DFT results

formula; space group; method; net magnetization [μ_B/atom]
CaFe4Sb12; Im-3; RPBE; 0.11